Simulation summary

Calculations on the (10-11) surface of SrAl2Ge2O8 (P-3) (11.9 Å film) with DFT (LDA) yield an ionization potential of 6.24 eV.